{"formula": "Ni2Si", "sg": "Pnma", "case": "0.2 atomic percent excess silicon", "xc": "PBEsol + transition-state theory with r2SCAN vibrations", "remark": "the same calculation in r2SCAN missed its lab check on diffusion in compounds; a lower path may exist", "Arrhenius activation energy of the c-axis mass-transport diffusion coefficient of Ni (not the tracer coefficient) at 300 °C [eV]": 1.24, "lg D of Ni parallel to c at 100 °C, mass-transport diffusivity rather than tracer diffusivity, D in cm² s⁻¹": -20.2, "lg D of Ni parallel to c at 300 °C, mass-transport diffusivity rather than tracer diffusivity, D in cm² s⁻¹": -14.2, "lg D of Ni parallel to c at 400 °C, mass-transport diffusivity rather than tracer diffusivity, D in cm² s⁻¹": -12.6}
{"formula": "zinc-blende GaAs", "sg": "F-43m", "case": "vacancy of As, charge +2, spin 1/2, about C3v symmetry, nucleus: As with 4 Ga at 2.45 to 2.46 Å, 6.02 Å from the atom with the most spin, mean of 3 alike", "xc": "r2SCAN on HSE06 geometries", "remark": "this charge is never the stable one; the isotropic part lacks core polarization; in a test radical the isotropic part was over 25% off the all-electron value", "⁷⁵As isotropic hfcc [MHz]": 10.2, "b(⁷⁵As) (anisotropic hf term, A∥ = a + 2b) [MHz]": 3.20}
{"formula": "MoO2F2 + CH3OH → Mo(OHCH2O)(OH)F2 (addition, gas phase)", "xc": "PBE0-D3(BJ) on a saddle from the learned potential OrbMol-v2", "remark": "not checked against measurements; DFT didn't confirm this saddle", "relative electronic energy ΔE of the singlet TS (separated reactants as zero) [kJ mol⁻¹]": 258.4}
{"formula": "hydroxylated wurtzite ZnO(0001), with 5.6 bridging OH per nm²", "case": "(dimethylamino)trimethylsilane adsorbed, 1.08 nm² cell", "xc": "r2SCAN+rVV10", "remark": "includes a rearrangement of the surface; the polar slab has an unscreened field", "shortest distance from the molecule's N to the surface's Zn [Å]": 2.30, "adsorption-induced elongation of the molecule's longest-stretched Si-N bond [%]": 4, "total Bader charge of the adsorbed molecule [e]": 0.02}
{"formula": "gaseous Hf(OiPr)3", "case": "name: triisopropoxohafnium", "xc": "ωB97M-V//ωB97X-D3(BJ)", "Hf 5d component of the MO emptied upon vertical ionization [%]": 54, "Hf 6s component of the MO emptied upon vertical ionization [%]": 40, "fraction of the vertically ionized orbital outside the occupied free-atom shells [%]": 4, "root-mean-square orbital radius r_rms of the electron removed by vertical ionization [Å]": 1.7}
{"formula": "Sr-doped tetragonal (P42/nmc) Hf0.5Zr0.5O2 with Sr on 3.12% of cation sites and compensating vacancies on 1.56% of O sites", "case": "coherent with the (111) plane of the polar phase at +1% biaxial strain, in its own most stable orientation, one SQS supercell (Zr16Hf15SrO63)", "xc": "r2SCAN+rVV10", "remark": "this method missed its lab check; the tetragonal cell is distorted, and is tetragonal only on average", "mean strain-clamped static permittivity, electronic plus ionic": 45.7, "static permittivity normal to the film at fixed strain, with its fourfold axis at about 55° to the film's normal": 38.0, "lowest principal clamped static permittivity ε^S": 20.5, "median principal value of the static relative permittivity tensor, constant strain": 47.7, "largest principal static relative permittivity ε^S": 69.0}
{"formula": "gas-phase reaction AlBr2Cl → AlBrCl + Br", "xc": "a collision-limit estimate on CCSD(T)//PBE0-D3(BJ) with Lindemann falloff", "remark": "not checked against measurements", "decadic logarithm of the maximum rate coefficient in s⁻¹ at 300 °C in 100 Pa of N2": -23.7}
{"formula": "low-density amorphous InGaZnO4 (5.24 g/cm³)", "case": "O atom (bonded to 1 In, 1 Ga and 1 Zn; 2.90 Å from the defect) at interstitial H (charge -1; as H on metal; nearest metals Zn at 1.6 Å, Zn at 1.7 Å, In at 3.3 Å, Zn at 3.4 Å and Zn at 3.4 Å)", "xc": "LAK on r2SCAN geometries", "remark": "such values missed their lab check; a learned potential made the glass; usually not the lowest form at this charge", "nuclear quadrupole coupling constant C_Q of ¹⁷O [MHz]": 4.80}